At the LDA level, Zn substituting for In in Mg2Ag2In [P4/mbm] (1 in 6) (remark: doubtful) shows a near-Fermi-level density of states (DOS, window half-width ≈ 0.4 eV) of 0.262 states/eV per atom.
According to HSE06, lithium antimonate [R-3c, rhombohedral] has a calculated bandgap energy of 3.9 eV.
According to optB88-vdW, Bi substituting for Sb in Zr6PtSb2 [P31m] (1 in 12) (remark: doubtful: it includes the strain energy of another functional's geometry) has a substitution energy of 1.0 eV.
At the r2SCAN level, a neutral La-on-In antisite (La_In) in InLa2Ca [P4/mmm, tetragonal] (supercell of 32 atoms) shows a mean outward relaxation of the nearest neighbours around the defect of 0.058 angstrom and a largest displacement magnitude among host-lattice atoms of 0.100 angstrom.